DFT results

We ran r²SCAN+rVV10 on a surface Ru atom (bonded to 9 Ru, and to F of the adsorbate; level with the adsorbate-free surface's top heavy atom; one of 9 alike) beside reacted ClF3 (split into Cl (on Ru) and 3 × F (on Ru)) on uncovered (0001) face of ruthenium (surface coverage 0.99 nm⁻²) (remark: other products may be lower) and found that its lower end of the Ru–Ru bond-length range is 2.55 Å, its longest Ru–Ru bond is 2.76 Å and its interatomic distance of the Ru-F bond (substrate to adsorbate) is 2.22 Å.